Relaxed structures from a DFT study of the reaction O-H* + AlCl3 → O-AlCl2* + HCl (first ligand exchange) on hydroxylated monoclinic ZrO2(-111), with 4.5 bridging OH per nm²

They can include metastable forms, forms that only their symmetry keeps from distorting, and reference structures, such as a clean host or a free molecule. Many lattices were held, and may come from another functional. Learned potentials proposed many of the starting structures, and made any amorphous part.

A slab (1 Al, 3 Cl, 12 H, 78 O and 36 Zr atoms), relaxed in r2SCAN+rVV10 with the first 45 atoms held:
130
Lattice="11.9703 0 0 -4.9808 11.1149 0 0 0 27.5" pbc="T T F"
H 0.136 2.003 6.001
H 6.455 5.707 6.001
H 0.808 9.414 6
H 7.439 2.711 6.131
H 1.79 6.416 6.131
H -3.862 10.115 6.135
O -0.314 2.757 6.399
O 6.005 6.461 6.4
O 0.357 10.167 6.4
O 7.946 3.331 6.665
O 2.297 7.037 6.664
O -3.355 10.739 6.665
O 10.665 0.424 7.316
O 5.014 4.129 7.315
O -0.636 7.834 7.316
O 4.149 0.677 7.63
O 8.146 0.699 7.563
Zr 9.684 2.355 7.648
O -1.501 4.382 7.631
O 2.496 4.404 7.561
Zr 4.033 6.059 7.648
O -3.155 8.109 7.562
O 4.819 8.087 7.63
Zr -1.617 9.764 7.647
Zr 3.741 2.632 8.046
Zr -1.91 6.337 8.046
Zr 4.411 10.042 8.046
Zr 6.226 0.108 8.101
Zr 0.575 3.813 8.1
Zr 6.894 7.518 8.101
O 1.751 2.014 8.175
O 8.07 5.719 8.178
O 2.42 9.424 8.178
Zr 0.501 0.4 8.405
Zr 6.821 4.106 8.405
Zr 1.17 7.811 8.405
O 5.89 2.14 8.743
O 0.24 5.845 8.743
O 6.559 9.55 8.743
O -0.659 2.231 9.026
O 5.661 5.936 9.027
O 0.01 9.641 9.027
O 8.57 3.07 9.241
O 2.919 6.775 9.241
O -2.731 10.48 9.241
O 3.788 2.992 9.995
O -1.849 6.723 9.991
O 4.464 10.418 9.984
O 6.671 0.197 10.315
O 1.032 3.883 10.333
O 7.357 7.6 10.315
O 0.252 0.315 10.545
O 6.563 4.021 10.547
O 0.908 7.725 10.546
Zr 5.556 2.034 10.847
Zr 6.23 9.437 10.838
Zr -0.099 5.74 10.873
O -1.403 4.168 11.029
O 4.919 7.878 11.036
O 4.245 0.46 11.068
Zr -0.282 2.332 11.174
Zr 6.041 6.044 11.169
Zr 0.399 9.741 11.165
Zr 8.616 3.558 11.26
Zr 2.966 7.255 11.256
Zr -2.68 10.952 11.284
O 9.731 1.738 11.395
O 4.085 5.426 11.401
O -1.553 9.14 11.443
Zr 8.424 0.17 11.573
Zr 2.771 3.858 11.594
Zr -2.853 7.555 11.592
O 1.782 1.838 11.931
O 8.106 5.588 11.895
O 2.453 9.287 11.866
O 7.295 1.995 12.111
O 1.657 5.695 12.103
O -4.011 9.395 12.107
O 4.549 2.908 12.444
O 5.239 10.372 12.414
O -1.11 6.597 12.465
O -0.24 2.775 13.204
O 6.083 6.476 13.189
O 0.441 10.21 13.211
O 8.975 3.643 13.392
O 3.335 7.361 13.388
O -2.37 10.997 13.521
O 8.096 0.039 13.666
O 2.425 3.746 13.693
O -3.133 7.49 13.715
Zr 7.821 5.477 14.031
Zr 2.217 9.162 14.023
Zr 1.493 1.771 14.071
O 0.9 7.582 14.189
Zr 7.788 2.087 14.332
O 6.59 3.881 14.317
Zr 2.073 5.779 14.321
Zr -3.652 9.433 14.325
Zr 4.579 3.284 14.383
Zr 5.22 10.659 14.367
Zr -1.053 6.966 14.477
O 0.273 0.142 14.552
O 6.365 8.841 14.567
O 0.128 5.183 14.717
O 5.832 1.512 14.798
O 9.82 1.512 14.796
Zr -1.367 3.558 14.788
O 4.17 5.226 14.785
Zr 4.942 7.237 14.773
Zr -0.545 11.058 14.774
O 3.316 1.752 15.078
O -2.355 5.459 15.093
O -1.611 9.077 15.218
O 3.972 9.177 15.15
O 6.721 6.337 15.744
O 1.159 9.99 15.659
O 0.37 2.649 15.762
O 8.684 3.144 16.033
O 2.925 6.832 16
H 7.271 6.943 16.26
H 0.215 1.987 16.445
H 8.247 3.892 16.459
H 2.423 7.505 16.476
O -3.668 9.033 16.471
H 1.355 10.03 16.598
Cl -0.556 7.211 17.144
Al -1.96 8.962 17.098
H 7.606 9.118 17.13
Cl -1.063 11 17.402
Cl -2.656 8.7 19.155

A slab (1 Al, 3 Cl, 12 H, 78 O and 36 Zr atoms), relaxed in r2SCAN+rVV10 with the first 45 atoms held:
130
Lattice="11.9703 0 0 -4.9808 11.1149 0 0 0 27.5" pbc="T T F"
H 0.136 2.003 6.001
H 6.455 5.707 6.001
H 0.808 9.414 6
H 7.439 2.711 6.131
H 1.79 6.416 6.131
H -3.862 10.115 6.135
O -0.314 2.757 6.399
O 6.005 6.461 6.4
O 0.357 10.167 6.4
O 7.946 3.331 6.665
O 2.297 7.037 6.664
O -3.355 10.739 6.665
O 10.665 0.424 7.316
O 5.014 4.129 7.315
O -0.636 7.834 7.316
O 4.149 0.677 7.63
O 8.146 0.699 7.563
Zr 9.684 2.355 7.648
O -1.501 4.382 7.631
O 2.496 4.404 7.561
Zr 4.033 6.059 7.648
O -3.155 8.109 7.562
O 4.819 8.087 7.63
Zr -1.617 9.764 7.647
Zr 3.741 2.632 8.046
Zr -1.91 6.337 8.046
Zr 4.411 10.042 8.046
Zr 6.226 0.108 8.101
Zr 0.575 3.813 8.1
Zr 6.894 7.518 8.101
O 1.751 2.014 8.175
O 8.07 5.719 8.178
O 2.42 9.424 8.178
Zr 0.501 0.4 8.405
Zr 6.821 4.106 8.405
Zr 1.17 7.811 8.405
O 5.89 2.14 8.743
O 0.24 5.845 8.743
O 6.559 9.55 8.743
O -0.659 2.231 9.026
O 5.661 5.936 9.027
O 0.01 9.641 9.027
O 8.57 3.07 9.241
O 2.919 6.775 9.241
O -2.731 10.48 9.241
O 3.788 2.99 9.993
O -1.85 6.722 9.991
O 4.466 10.416 9.984
O 6.67 0.197 10.314
O 1.031 3.884 10.331
O 7.36 7.607 10.321
O 0.253 0.312 10.545
O 6.563 4.021 10.546
O 0.908 7.725 10.546
Zr 5.557 2.034 10.844
Zr 6.229 9.44 10.841
Zr -0.1 5.742 10.874
O -1.403 4.168 11.029
O 4.921 7.879 11.037
O 4.246 0.46 11.072
Zr -0.282 2.331 11.174
Zr 6.041 6.045 11.17
Zr 0.4 9.74 11.17
Zr 8.617 3.559 11.259
Zr 2.966 7.256 11.255
Zr -2.677 10.954 11.281
O 9.731 1.738 11.392
O 4.084 5.425 11.396
O -1.558 9.141 11.439
Zr 8.424 0.169 11.573
Zr 2.768 3.86 11.591
Zr -2.85 7.553 11.594
O 1.782 1.837 11.929
O 8.105 5.586 11.894
O 2.458 9.287 11.861
O 7.295 1.994 12.109
O 1.655 5.699 12.101
O -4.004 9.402 12.125
O 4.546 2.906 12.44
O 5.239 10.377 12.414
O -1.113 6.599 12.468
O -0.239 2.771 13.202
O 6.075 6.465 13.189
O 0.438 10.18 13.21
O 8.973 3.641 13.391
O 3.328 7.36 13.386
O -2.364 11.007 13.532
O 8.091 0.037 13.667
O 2.419 3.752 13.682
O -3.145 7.482 13.715
Zr 7.813 5.477 14.033
Zr 2.207 9.159 14.016
Zr 1.494 1.778 14.073
O 0.892 7.579 14.203
Zr 7.793 2.084 14.323
O 6.59 3.874 14.31
Zr 2.064 5.783 14.321
Zr -3.648 9.431 14.312
Zr 4.579 3.299 14.375
Zr 5.226 10.653 14.369
Zr -1.068 6.961 14.488
O 6.377 8.831 14.528
O 0.282 0.135 14.553
O 0.123 5.172 14.714
O 5.834 1.511 14.812
O 9.823 1.508 14.786
Zr -1.369 3.556 14.786
O 4.157 5.229 14.779
Zr 4.936 7.239 14.776
Zr -0.553 11.087 14.776
O 3.316 1.789 15.088
O -2.366 5.449 15.095
O 3.977 9.179 15.145
O -1.638 9.035 15.219
O 6.691 6.313 15.738
O 1.156 9.97 15.675
O 0.359 2.634 15.768
O 8.68 3.128 16.035
O 2.932 6.842 15.996
H 7.201 6.891 16.326
H 0.175 1.94 16.412
H 8.243 3.877 16.46
H 2.441 7.529 16.465
H 1.531 10.262 16.51
O -1.143 10.842 16.831
Cl -3.899 9.011 16.983
Cl -0.553 7.161 17.134
Al -1.63 9.129 17.128
H 3.844 0.339 17.572
Cl -1.539 9.363 19.297

A slab (1 Al, 3 Cl, 12 H, 78 O and 36 Zr atoms), relaxed in r2SCAN+rVV10 with the first 45 atoms held:
130
Lattice="11.9703 0 0 -4.9808 11.1149 0 0 0 27.5" pbc="T T F"
H 0.136 2.003 6.001
H 6.455 5.707 6.001
H 0.808 9.414 6
H 7.439 2.711 6.131
H 1.79 6.416 6.131
H -3.862 10.115 6.135
O -0.314 2.757 6.399
O 6.005 6.461 6.4
O 0.357 10.167 6.4
O 7.946 3.331 6.665
O 2.297 7.037 6.664
O -3.355 10.739 6.665
O 10.665 0.424 7.316
O 5.014 4.129 7.315
O -0.636 7.834 7.316
O 4.149 0.677 7.63
O 8.146 0.699 7.563
Zr 9.684 2.355 7.648
O -1.501 4.382 7.631
O 2.496 4.404 7.561
Zr 4.033 6.059 7.648
O -3.155 8.109 7.562
O 4.819 8.087 7.63
Zr -1.617 9.764 7.647
Zr 3.741 2.632 8.046
Zr -1.91 6.337 8.046
Zr 4.411 10.042 8.046
Zr 6.226 0.108 8.101
Zr 0.575 3.813 8.1
Zr 6.894 7.518 8.101
O 1.751 2.014 8.175
O 8.07 5.719 8.178
O 2.42 9.424 8.178
Zr 0.501 0.4 8.405
Zr 6.821 4.106 8.405
Zr 1.17 7.811 8.405
O 5.89 2.14 8.743
O 0.24 5.845 8.743
O 6.559 9.55 8.743
O -0.659 2.231 9.026
O 5.661 5.936 9.027
O 0.01 9.641 9.027
O 8.57 3.07 9.241
O 2.919 6.775 9.241
O -2.731 10.48 9.241
O 3.794 3.01 9.981
O -1.858 6.7 9.992
O 4.471 10.429 9.993
O 6.688 0.19 10.316
O 1.02 3.903 10.312
O 7.353 7.59 10.332
O 0.238 0.316 10.544
O 6.57 4.019 10.547
O 0.915 7.728 10.547
Zr 5.558 2.028 10.839
Zr -0.09 5.739 10.845
Zr 6.221 9.449 10.872
O 4.249 0.467 11.028
O 4.92 7.874 11.029
O -1.407 4.166 11.062
Zr -0.276 2.333 11.165
Zr 6.04 6.038 11.177
Zr 0.392 9.751 11.169
Zr 8.618 3.541 11.285
Zr 2.971 7.266 11.261
Zr -2.683 10.965 11.253
O 9.746 1.729 11.445
O 4.084 5.442 11.397
O -1.564 9.134 11.402
Zr 8.446 0.143 11.595
Zr 2.772 3.874 11.571
Zr -2.877 7.565 11.588
O 1.779 1.88 11.862
O 8.103 5.544 11.927
O 2.456 9.296 11.896
O 7.291 1.984 12.105
O 1.648 5.703 12.107
O -3.993 9.405 12.099
O 4.552 2.943 12.413
O -1.102 6.611 12.439
O 5.21 10.299 12.471
O -0.228 2.809 13.21
O 6.08 6.483 13.211
O 0.435 10.19 13.19
O 3.326 7.357 13.39
O -2.313 11.072 13.384
O 8.95 3.592 13.525
O 8.167 0.084 13.72
O 2.44 3.747 13.664
O -3.222 7.458 13.684
Zr 1.547 1.759 14.018
Zr 2.17 9.185 14.032
Zr 7.816 5.473 14.067
O 0.229 0.179 14.175
Zr 7.648 2.031 14.323
Zr 2.142 5.8 14.323
O 0.938 7.591 14.308
Zr -3.578 9.492 14.306
Zr 4.547 3.255 14.363
Zr -1.074 6.995 14.377
O 6.581 3.848 14.454
Zr 5.269 10.681 14.482
O 5.697 1.436 14.586
Zr -1.208 3.657 14.775
O 0.178 5.224 14.791
O 4.167 5.227 14.766
Zr 4.958 7.261 14.796
O -1.483 8.935 14.784
O 6.461 8.903 14.757
Zr -0.71 10.949 14.773
O 3.299 1.767 15.148
O -2.342 5.475 15.094
O 3.972 9.161 15.089
O 9.691 1.668 15.222
O 0.492 2.583 15.657
O 1.067 10.04 15.748
O 6.69 6.318 15.752
O 3.037 6.849 16.03
O -2.736 10.536 15.998
H 1.605 10.637 16.284
H 1.742 0.101 16.463
O 7.636 1.711 16.475
H 7.152 6.698 16.505
H 2.603 7.594 16.465
H 0.687 2.622 16.596
Al 9.341 1.578 17.099
H 6.937 1.813 17.129
Cl 5.765 10.931 17.148
Cl 10.264 3.599 17.411
Cl 8.643 1.287 19.151

A slab (1 Al, 3 Cl, 12 H, 78 O and 36 Zr atoms), relaxed in r2SCAN+rVV10 with the first 45 atoms held:
130
Lattice="11.9703 0 0 -4.9808 11.1149 0 0 0 27.5" pbc="T T F"
H 0.136 2.003 6.001
H 6.455 5.707 6.001
H 0.808 9.414 6
H 7.439 2.71 6.131
H 1.79 6.416 6.131
H -3.862 10.115 6.135
O -0.314 2.757 6.399
O 6.005 6.461 6.4
O 0.357 10.167 6.4
O 7.946 3.331 6.665
O 2.297 7.037 6.664
O -3.355 10.739 6.665
O 10.665 0.424 7.316
O 5.014 4.129 7.315
O -0.636 7.834 7.316
O 4.15 0.677 7.63
O 8.146 0.699 7.563
Zr 9.684 2.355 7.648
O -1.501 4.382 7.631
O 2.496 4.404 7.561
Zr 4.033 6.059 7.648
O -3.154 8.109 7.562
O 4.819 8.087 7.63
Zr -1.617 9.764 7.648
Zr 3.741 2.632 8.046
Zr -1.91 6.337 8.046
Zr 4.411 10.042 8.046
Zr 6.226 0.108 8.101
Zr 0.575 3.813 8.1
Zr 6.894 7.518 8.101
O 1.75 2.014 8.175
O 8.07 5.719 8.178
O 2.42 9.424 8.178
Zr 0.501 0.4 8.405
Zr 6.821 4.106 8.405
Zr 1.17 7.811 8.405
O 5.89 2.14 8.743
O 0.24 5.845 8.743
O 6.559 9.55 8.743
O -0.659 2.231 9.026
O 5.661 5.936 9.027
O 0.01 9.641 9.027
O 8.57 3.07 9.241
O 2.919 6.775 9.241
O -2.731 10.48 9.24
O 3.796 3.008 9.983
O -1.86 6.696 9.991
O 4.471 10.427 9.992
O 6.69 0.196 10.321
O 1.02 3.903 10.313
O 7.352 7.589 10.331
O 0.237 0.316 10.544
O 6.571 4.017 10.546
O 0.913 7.726 10.545
Zr 5.556 2.029 10.841
Zr -0.089 5.738 10.843
Zr 6.22 9.449 10.874
O 4.25 0.468 11.03
O 4.921 7.872 11.03
O -1.405 4.165 11.068
Zr -0.274 2.331 11.171
Zr 6.039 6.035 11.177
Zr 0.391 9.75 11.168
Zr 8.622 3.543 11.282
Zr 2.971 7.265 11.259
Zr -2.684 10.964 11.252
O 9.743 1.729 11.442
O 4.082 5.441 11.393
O -1.566 9.132 11.399
Zr 8.449 0.139 11.594
Zr 2.772 3.872 11.573
Zr -2.879 7.565 11.586
O 1.786 1.879 11.859
O 8.102 5.541 11.928
O 2.454 9.292 11.892
O 7.298 1.99 12.122
O 1.647 5.701 12.107
O -3.996 9.407 12.097
O 4.557 2.953 12.415
O -1.105 6.607 12.437
O 5.206 10.297 12.472
O -0.229 2.779 13.211
O 6.078 6.473 13.21
O 0.425 10.173 13.188
O 3.323 7.352 13.388
O -2.319 11.071 13.382
O 8.953 3.6 13.535
O 8.154 0.073 13.715
O 2.437 3.744 13.667
O -3.229 7.462 13.676
Zr 1.538 1.755 14.016
Zr 2.163 9.181 14.032
Zr 7.815 5.477 14.071
O 0.218 0.175 14.187
Zr 7.65 2.025 14.306
Zr 2.144 5.796 14.317
O 0.937 7.583 14.303
Zr -3.586 9.496 14.305
Zr 4.554 3.249 14.369
Zr -1.076 7.009 14.37
O 5.707 1.424 14.534
O 6.592 3.839 14.474
Zr 5.25 10.674 14.492
Zr -1.216 3.685 14.779
O 0.177 5.224 14.806
O 4.17 5.223 14.762
Zr 4.956 7.256 14.794
O -1.494 8.938 14.781
O 6.456 8.891 14.756
Zr -0.712 10.949 14.773
O 3.305 1.768 15.146
O -2.345 5.509 15.106
O 3.963 9.149 15.092
O 9.658 1.624 15.221
O 0.483 2.564 15.672
O 1.043 10.02 15.738
O 6.688 6.317 15.761
O 3.027 6.836 16.03
O -2.735 10.543 15.994
H 1.553 10.606 16.318
H 1.748 0.107 16.466
H 0.822 2.789 16.542
H 7.17 6.782 16.452
H 2.591 7.584 16.456
O 10.169 3.432 16.834
Cl 7.391 1.623 16.976
Al 9.653 1.729 17.128
Cl 5.762 10.88 17.144
H 10.156 4.045 17.575
Cl 9.735 1.966 19.299

A slab (1 Al, 3 Cl, 12 H, 78 O and 36 Zr atoms), relaxed in r2SCAN+rVV10 with the first 45 atoms held:
130
Lattice="11.9703 0 0 -4.9808 11.1149 0 0 0 27.5" pbc="T T F"
H 0.136 2.003 6.001
H 6.455 5.707 6.001
H 0.808 9.414 6
H 7.439 2.711 6.131
H 1.79 6.416 6.131
H -3.862 10.115 6.135
O -0.314 2.757 6.399
O 6.005 6.461 6.4
O 0.357 10.167 6.4
O 7.946 3.331 6.665
O 2.297 7.037 6.664
O -3.355 10.739 6.665
O 10.665 0.424 7.316
O 5.014 4.129 7.315
O -0.636 7.834 7.316
O 4.149 0.677 7.63
O 8.146 0.699 7.563
Zr 9.684 2.355 7.648
O -1.501 4.382 7.631
O 2.496 4.404 7.561
Zr 4.033 6.059 7.648
O -3.155 8.109 7.562
O 4.819 8.087 7.63
Zr -1.617 9.764 7.647
Zr 3.741 2.632 8.046
Zr -1.91 6.337 8.046
Zr 4.411 10.042 8.046
Zr 6.226 0.108 8.101
Zr 0.575 3.813 8.1
Zr 6.894 7.518 8.101
O 1.751 2.014 8.175
O 8.07 5.719 8.178
O 2.42 9.424 8.178
Zr 0.501 0.4 8.405
Zr 6.821 4.106 8.405
Zr 1.17 7.811 8.405
O 5.89 2.14 8.743
O 0.24 5.845 8.743
O 6.559 9.55 8.743
O -0.659 2.231 9.026
O 5.661 5.936 9.027
O 0.01 9.641 9.027
O 8.57 3.07 9.241
O 2.919 6.775 9.241
O -2.731 10.48 9.241
O 3.788 2.99 9.993
O -1.85 6.722 9.991
O 4.466 10.416 9.984
O 6.67 0.197 10.314
O 1.031 3.884 10.331
O 7.359 7.607 10.32
O 0.253 0.312 10.545
O 6.563 4.021 10.545
O 0.908 7.725 10.546
Zr 5.557 2.034 10.845
Zr 6.229 9.439 10.841
Zr -0.1 5.741 10.874
O -1.403 4.168 11.029
O 4.921 7.879 11.037
O 4.247 0.46 11.072
Zr -0.282 2.331 11.174
Zr 6.041 6.045 11.169
Zr 0.4 9.74 11.171
Zr 8.617 3.559 11.259
Zr 2.966 7.255 11.255
Zr -2.676 10.954 11.281
O 9.731 1.738 11.392
O 4.084 5.425 11.396
O -1.558 9.141 11.44
Zr 8.425 0.169 11.573
Zr 2.769 3.86 11.59
Zr -2.85 7.553 11.593
O 1.782 1.837 11.929
O 8.104 5.586 11.893
O 2.458 9.287 11.862
O 7.296 1.994 12.109
O 1.655 5.699 12.099
O -4.004 9.402 12.124
O 4.547 2.906 12.44
O 5.239 10.376 12.414
O -1.114 6.598 12.467
O -0.239 2.772 13.202
O 6.075 6.465 13.188
O 0.439 10.181 13.211
O 8.973 3.641 13.391
O 3.328 7.359 13.387
O -2.364 11.007 13.532
O 8.091 0.036 13.667
O 2.42 3.752 13.682
O -3.146 7.482 13.713
Zr 7.813 5.477 14.032
Zr 2.207 9.158 14.017
Zr 1.493 1.778 14.073
O 0.89 7.578 14.197
Zr 7.793 2.084 14.323
O 6.59 3.875 14.311
Zr 2.063 5.783 14.321
Zr -3.649 9.431 14.309
Zr 4.579 3.3 14.375
Zr 5.225 10.653 14.369
Zr -1.069 6.963 14.487
O 6.377 8.831 14.526
O 0.281 0.135 14.552
O 0.122 5.172 14.715
O 5.833 1.512 14.81
O 9.822 1.508 14.784
Zr -1.369 3.557 14.786
O 4.158 5.23 14.78
Zr 4.936 7.238 14.774
Zr -0.552 11.088 14.777
O 3.315 1.789 15.089
O -2.365 5.451 15.096
O 3.977 9.176 15.145
O -1.642 9.033 15.219
O 6.692 6.313 15.738
O 1.152 9.971 15.672
O 0.36 2.634 15.767
O 8.683 3.13 16.034
O 2.921 6.837 15.997
H 7.203 6.893 16.324
H 0.178 1.944 16.416
H 8.246 3.879 16.458
H 2.423 7.514 16.472
H 1.497 10.207 16.537
O -1.142 10.839 16.831
Cl -3.905 9.013 16.982
Cl -0.548 7.167 17.134
Al -1.638 9.129 17.126
H 3.84 0.335 17.573
Cl -1.55 9.364 19.297

A slab (1 Al, 2 Cl, 11 H, 78 O and 36 Zr atoms), relaxed in r2SCAN+rVV10 with the first 45 atoms held:
128
Lattice="11.9703 0 0 -4.9808 11.1149 0 0 0 27.5" pbc="T T F"
H 0.136 2.003 6.001
H 6.455 5.707 6.001
H 0.808 9.414 6
H 7.439 2.711 6.131
H 1.79 6.416 6.131
H -3.862 10.115 6.135
O -0.314 2.757 6.399
O 6.005 6.461 6.4
O 0.357 10.167 6.4
O 7.946 3.331 6.665
O 2.297 7.037 6.664
O -3.355 10.739 6.665
O 10.665 0.424 7.316
O 5.014 4.129 7.315
O -0.636 7.834 7.316
O 4.149 0.677 7.63
O 8.146 0.699 7.563
Zr 9.684 2.355 7.648
O -1.501 4.382 7.631
O 2.496 4.404 7.561
Zr 4.033 6.059 7.648
O -3.155 8.109 7.562
O 4.819 8.087 7.63
Zr -1.617 9.764 7.647
Zr 3.741 2.632 8.046
Zr -1.91 6.337 8.046
Zr 4.411 10.042 8.046
Zr 6.226 0.108 8.101
Zr 0.575 3.813 8.1
Zr 6.894 7.518 8.101
O 1.751 2.014 8.175
O 8.07 5.719 8.178
O 2.42 9.424 8.178
Zr 0.501 0.4 8.405
Zr 6.821 4.106 8.405
Zr 1.17 7.811 8.405
O 5.89 2.14 8.743
O 0.24 5.845 8.743
O 6.559 9.55 8.743
O -0.659 2.231 9.026
O 5.661 5.936 9.027
O 0.01 9.641 9.027
O 8.57 3.07 9.241
O 2.919 6.775 9.241
O -2.731 10.48 9.241
O 3.787 3.013 9.979
O -1.861 6.695 9.999
O 4.474 10.43 9.993
O 6.68 0.179 10.308
O 1.02 3.904 10.309
O 7.359 7.59 10.334
O 0.242 0.312 10.544
O 6.57 4.028 10.543
O 0.915 7.727 10.547
Zr 5.557 2.028 10.838
Zr -0.094 5.736 10.846
Zr 6.231 9.441 10.859
O 4.249 0.466 11.044
O 4.923 7.878 11.027
Zr -0.274 2.332 11.149
O -1.407 4.164 11.071
Zr 6.042 6.037 11.176
Zr 0.393 9.746 11.171
Zr 8.611 3.532 11.296
Zr 2.971 7.272 11.26
Zr -2.68 10.956 11.257
O 9.757 1.728 11.448
O 4.082 5.451 11.396
O -1.57 9.127 11.397
Zr 8.43 0.161 11.589
Zr 2.772 3.88 11.569
Zr -2.875 7.558 11.604
O 1.782 1.874 11.869
O 8.106 5.538 11.939
O 2.46 9.299 11.897
O 7.291 1.983 12.059
O 1.646 5.705 12.111
O -3.994 9.399 12.117
O 4.554 2.978 12.399
O -1.09 6.611 12.455
O 5.227 10.307 12.459
O -0.204 2.834 13.188
O 6.092 6.493 13.204
O 0.417 10.142 13.192
O 3.325 7.356 13.392
O -2.315 11.064 13.395
O 8.919 3.579 13.55
O 8.166 0.081 13.702
O 2.443 3.751 13.672
O -3.215 7.444 13.705
Zr 1.55 1.76 14.02
Zr 2.167 9.201 14.039
Zr 7.822 5.461 14.078
O 0.254 0.175 14.254
Zr 2.156 5.81 14.328
Zr -3.552 9.482 14.336
Zr 7.595 2.005 14.414
Zr 4.538 3.252 14.354
Zr -1.061 6.986 14.396
O 0.95 7.594 14.362
Zr 5.284 10.644 14.423
O 5.645 1.421 14.452
O 6.565 3.856 14.535
Zr -1.185 3.65 14.734
O 0.206 5.212 14.825
O 4.171 5.228 14.785
Zr 4.967 7.26 14.788
O -1.476 8.921 14.802
O 6.473 8.894 14.761
Zr -0.707 10.946 14.786
O 9.888 1.629 15.08
O -2.313 5.446 15.094
O 3.985 9.159 15.078
O 3.285 1.781 15.166
O 0.485 2.582 15.703
O 1.103 10.131 15.741
O 6.69 6.333 15.774
O 3.059 6.851 16.047
O -2.684 10.541 16.019
H 1.624 10.832 16.179
H 1.823 0.149 16.449
O 7.652 1.574 16.38
H 0.942 3.004 16.436
H 6.5 5.63 16.407
H 2.625 7.609 16.46
Al 9.321 1.563 16.767
Cl 10.049 3.462 17.526
Cl 5.295 10.914 17.504

A slab (1 Al, 2 Cl, 11 H, 78 O and 36 Zr atoms), relaxed in r2SCAN+rVV10 with the first 45 atoms held:
128
Lattice="11.9703 0 0 -4.9808 11.1149 0 0 0 27.5" pbc="T T F"
H 0.136 2.003 6.001
H 6.455 5.707 6.001
H 0.808 9.414 6
H 7.439 2.71 6.131
H 1.79 6.416 6.131
H -3.862 10.115 6.135
O -0.314 2.757 6.399
O 6.005 6.461 6.4
O 0.357 10.167 6.4
O 7.946 3.331 6.665
O 2.297 7.037 6.664
O -3.355 10.739 6.665
O 10.665 0.424 7.316
O 5.014 4.129 7.315
O -0.636 7.834 7.316
O 4.15 0.677 7.63
O 8.146 0.699 7.563
Zr 9.684 2.355 7.648
O -1.501 4.382 7.631
O 2.496 4.404 7.561
Zr 4.033 6.059 7.648
O -3.154 8.109 7.562
O 4.819 8.087 7.63
Zr -1.617 9.764 7.648
Zr 3.741 2.632 8.046
Zr -1.91 6.337 8.046
Zr 4.411 10.042 8.046
Zr 6.226 0.108 8.101
Zr 0.575 3.813 8.1
Zr 6.894 7.518 8.101
O 1.75 2.014 8.175
O 8.07 5.719 8.178
O 2.42 9.424 8.178
Zr 0.501 0.4 8.405
Zr 6.821 4.106 8.405
Zr 1.17 7.811 8.405
O 5.89 2.14 8.743
O 0.24 5.845 8.743
O 6.559 9.55 8.743
O -0.659 2.231 9.026
O 5.661 5.936 9.027
O 0.01 9.641 9.027
O 8.57 3.07 9.241
O 2.919 6.775 9.241
O -2.731 10.48 9.24
O 3.787 3.013 9.979
O -1.86 6.695 9.998
O 4.474 10.429 9.992
O 6.68 0.179 10.308
O 1.02 3.904 10.309
O 7.359 7.59 10.334
O 0.242 0.312 10.544
O 6.569 4.028 10.543
O 0.915 7.727 10.547
Zr 5.557 2.028 10.838
Zr -0.094 5.736 10.846
Zr 6.231 9.442 10.86
O 4.249 0.466 11.044
O 4.923 7.878 11.027
Zr -0.274 2.332 11.149
O -1.407 4.164 11.072
Zr 6.042 6.036 11.176
Zr 0.392 9.745 11.171
Zr 8.611 3.531 11.296
Zr 2.971 7.271 11.259
Zr -2.68 10.956 11.257
O 9.757 1.727 11.447
O 4.082 5.451 11.396
O -1.571 9.127 11.397
Zr 8.43 0.161 11.589
Zr 2.772 3.88 11.569
Zr -2.875 7.558 11.604
O 1.781 1.874 11.87
O 8.106 5.537 11.939
O 2.461 9.299 11.897
O 7.29 1.983 12.059
O 1.646 5.705 12.112
O -3.994 9.399 12.117
O 4.554 2.978 12.399
O -1.09 6.611 12.455
O 5.227 10.307 12.459
O -0.205 2.832 13.189
O 6.092 6.492 13.204
O 0.416 10.14 13.192
O 3.324 7.356 13.392
O -2.315 11.064 13.394
O 8.919 3.577 13.552
O 8.166 0.081 13.702
O 2.443 3.75 13.672
O -3.215 7.443 13.705
Zr 1.549 1.76 14.021
Zr 2.167 9.201 14.038
Zr 7.822 5.46 14.078
O 0.254 0.175 14.256
Zr 2.156 5.81 14.327
Zr -3.552 9.481 14.335
Zr 7.595 2.004 14.415
Zr 4.538 3.251 14.354
Zr -1.061 6.985 14.396
O 0.95 7.594 14.364
Zr 5.284 10.643 14.424
O 5.644 1.421 14.451
O 6.564 3.854 14.535
Zr -1.186 3.649 14.735
O 0.206 5.21 14.824
O 4.171 5.228 14.783
Zr 4.966 7.259 14.788
O -1.476 8.921 14.8
O 6.473 8.894 14.76
Zr -0.707 10.946 14.786
O 9.888 1.627 15.083
O -2.313 5.445 15.094
O 3.985 9.159 15.078
O 3.285 1.781 15.167
O 0.483 2.583 15.705
O 1.103 10.131 15.74
O 6.692 6.335 15.774
O 3.06 6.85 16.047
O -2.679 10.541 16.018
H 1.624 10.832 16.177
H 1.829 0.149 16.449
O 7.651 1.572 16.38
H 0.944 3.011 16.433
H 6.508 5.638 16.416
H 2.626 7.608 16.459
Al 9.32 1.561 16.769
Cl 10.045 3.461 17.529
Cl 5.293 10.912 17.509
